DFT results

(cyclopentadienyl)tris(dimethylamido)hafnium adsorbed on a full inhibitor layer of (dimethylamino)trimethylsilane (bound by SiMe3(NMe2) + H* → SiC3H9* + C2H7N; 2.8 per nm²) on a-SiO2 slab with 4.1 surface OH per nm² (1.45 nm² cell, gas at 10 Pa) was studied in transition-state theory on HSE06-D3(BJ)//r2SCAN+rVV10 (remark: not checked against measurements; one patch of a glass that a learned potential made; the slab has a lower form; with estimated vibrations), where its log10 of the equilibrium fractional coverage by the intact molecule, ignoring reactions (250 °C) equals -9.6.
Bis(tert-butylimido)bis(dimethylamido)molybdenum adsorbed on a full inhibitor layer of pyridine (bound by pyridine → C5H4N* + ½ H2; 4.6 per nm²) on clean Mo(110) surface (1.54 nm² cell, gas at 10 Pa) was studied in transition-state theory on r2SCAN+rVV10 (remark: not checked against measurements; with estimated vibrations), where its log10 of the equilibrium fractional coverage by the intact molecule, ignoring reactions (250 °C) equals -9.1.
Within transition-state theory on optB88-vdW//r2SCAN+rVV10, tricarbonyl(trimethylenemethane)ruthenium adsorbed on a full inhibitor layer of acetic acid (bound by AcOH + OH* → C2H3O2* + H2O; 5.4 per nm²), less one molecule per cell, on a-Al2O3 slab with 7.2 surface OH per nm² (1.11 nm² cell, gas at 10 Pa) (remark: not checked against measurements; one patch of a glass that a learned potential made; the reference layer relaxed to a lower form; the slab has a lower form; with estimated vibrations) is found to have a log10 of the equilibrium fractional coverage by the intact molecule, ignoring reactions (250 °C) of -7.0.
Within transition-state theory on optB88-vdW//r2SCAN+rVV10, SiH3Cl adsorbed on p(2×2) asymmetric-dimer structure of clean Si0.5Ge0.5(100) (1.22 nm² cell, gas at 10 Pa) (remark: not checked against measurements; one random arrangement of the alloy) is found to have a log10 of the equilibrium fractional coverage by the intact molecule, ignoring reactions (250 °C) of -7.0.
Tetrakis(dimethylamido)hafnium adsorbed on a full inhibitor layer of butylphosphonic acid (bound by BuPO3H2 + OH* → PC4H10O3* + H2O; 5.6 per nm²) on Cu2O(100) model of the Cu native oxide, with 5.6 bridging OH sites per nm² (1.43 nm² cell, gas at 10 Pa) was studied in transition-state theory on rev-vdW-DF2//r2SCAN+rVV10 (remark: not checked against measurements; with estimated vibrations), where its log10 of the equilibrium fractional coverage by the intact molecule, ignoring reactions (250 °C) equals -11.4.
Butylphosphonic acid adsorbed on a-TiO2 slab with 4.1 surface OH per nm² (1.46 nm² cell, gas at 10 Pa) was studied in transition-state theory on HSE06-D3(BJ)//r2SCAN+rVV10 (remark: not checked against measurements; one patch of a glass that a learned potential made), where its log10 of the equilibrium fractional coverage by the intact molecule, ignoring reactions (250 °C) equals 0.0.
Within transition-state theory on r2SCAN+rVV10, (2,4-dimethylpentadienyl)(ethylcyclopentadienyl)ruthenium adsorbed on a full inhibitor layer of butanethiol (bound by BuSH → C4H9S* + ½ H2; 5.6 per nm²), less one molecule per cell, on TiN (100), bare (1.78 nm² cell, gas at 10 Pa) (remark: not checked against measurements; its electronic state is in doubt; the reference layer relaxed to a lower form; with estimated vibrations) is found to have a log10 of the equilibrium fractional coverage by the intact molecule, ignoring reactions (250 °C) of -10.2.
MoO2Cl2 adsorbed on a full inhibitor layer of 3-hexyne (bound by hexyne + H* → C6H11*; 2.7 per nm²) on amorphous MoO3 slab with a surface OH density of 4.1 per nm², modeling the native oxide on molybdenum (1.46 nm² cell, gas at 10 Pa) was studied in transition-state theory on r2SCAN+rVV10 (remark: not checked against measurements; one patch of a glass that a learned potential made; with estimated vibrations), where its log10 of the equilibrium fractional coverage by the intact molecule, ignoring reactions (400 °C) equals -8.9.
Within transition-state theory on r2SCAN+rVV10, MoCl5 adsorbed on a full inhibitor layer of acetic acid (bound by AcOH → C2H3O2* + ½ H2; 6.7 per nm²) on clean Cu(111) surface (1.48 nm² cell, gas at 10 Pa) (remark: not checked against measurements; the adsorbed precursor is ionized, so this holds only at about one per cell; with estimated vibrations) is found to have a log10 of the equilibrium fractional coverage by the intact molecule, ignoring reactions (400 °C) of -4.1.
RuO4 adsorbed on a full inhibitor layer of methanesulfonic acid (bound by MeSO3H → CH3SO3* + ½ H2; 5.7 per nm²), less one molecule per cell, on clean Ru(0001) surface (1.57 nm² cell, gas at 10 Pa) was studied in transition-state theory on optB88-vdW//r2SCAN+rVV10 (remark: not checked against measurements; its electronic state is in doubt; with estimated vibrations), where its log10 of the equilibrium fractional coverage by the intact molecule, ignoring reactions (250 °C) equals 0.0.
Within transition-state theory on r2SCAN+rVV10, (dimethylamino)trimethylsilane adsorbed on wurtzite CoO(0001) with 5.7 bridging OH per nm² (a model of cobalt's native oxide) (1.40 nm² cell, gas at 10 Pa) (remark: not checked against measurements) is found to have a log10 of the equilibrium fractional coverage by the intact molecule, ignoring reactions (250 °C) of -6.5.
Within transition-state theory on ωB97M-V//r2SCAN+rVV10, aniline adsorbed on a-InGaZnO4 slab with 6.9 surface OH per nm² (1.16 nm² cell, gas at 10 Pa) (remark: not checked against measurements; one patch of a glass that a learned potential made; the slab has a lower form) is found to have a log10 of the equilibrium fractional coverage by the intact molecule, ignoring reactions (250 °C) of -3.0.
Trichloro(cyclopentadienyl)hafnium adsorbed on a full inhibitor layer of aniline (bound by aniline → C6H6N* + ½ H2; 2.0 per nm²), less one molecule per cell, on clean W(110) surface (1.48 nm² cell, gas at 10 Pa) was studied in transition-state theory on optB88-vdW//r2SCAN+rVV10 (remark: not checked against measurements; with estimated vibrations), where its log10 of the equilibrium fractional coverage by the intact molecule, ignoring reactions (250 °C) equals 0.0.
Within transition-state theory on rev-vdW-DF2//r2SCAN+rVV10, RuO4 adsorbed on a full inhibitor layer of hexafluoroacetylacetone (enol) (bound by Hhfac + NH2* → C5HO2F6* + NH3; 1.7 per nm²) on a-Si3N4 with 4.3 NH2/nm² and 4.3 NH/nm² (1.16 nm² cell, gas at 10 Pa) (remark: not checked against measurements; one patch of a glass that a learned potential made; the slab has a lower form; with estimated vibrations) is found to have a log10 of the equilibrium fractional coverage by the intact molecule, ignoring reactions (250 °C) of -8.8.
Within transition-state theory on r2SCAN+rVV10, MoO2Cl2 adsorbed on a full inhibitor layer of aniline (bound by aniline + OH* → C6H6N* + H2O; 4.2 per nm²), less one molecule per cell, on a-HfO2 slab with 6.7 surface OH per nm² (1.19 nm² cell, gas at 10 Pa) (remark: not checked against measurements; one patch of a glass that a learned potential made; the adsorbed precursor has a lower state, perhaps behind a barrier; with estimated vibrations) is found to have a log10 of the equilibrium fractional coverage by the intact molecule, ignoring reactions (400 °C) of -4.6.
Tetrakis(dimethylamido)hafnium adsorbed on a full inhibitor layer of trimethoxy(propyl)silane (bound by Si(nPr)(OMe)3 → SiC5H13O2* + CH3O*; 1.3 per nm²), less one molecule per cell, on clean C54-TiSi2(001) (1.57 nm² cell, gas at 10 Pa) was studied in transition-state theory on optB88-vdW//r2SCAN+rVV10 (remark: not checked against measurements; the slab has a lower form; with estimated vibrations), where its log10 of the equilibrium fractional coverage by the intact molecule, ignoring reactions (250 °C) equals 0.0.